DFT results

| Crystal | Symmetry | Method | Total magnetic moment per atom [μ_B/atom] |
|---|---|---|---|
| rhombohedral NbPSe<sub>3</sub> | R-3 | r2SCAN meta-GGA | 0.00 |
| YMoBO6 | P21, No. 4 | r2SCAN+rVV10 | 0.00 |
| tetragonal manganese iodide (MnI<sub>2</sub>) | P4<sub>2</sub>/nmc | r2SCAN+U+rVV10 | 0.00 |
| tetragonal C<sub>2</sub>TiV | I4<sub>1</sub>/amd | r2SCAN meta-GGA | 0.00 |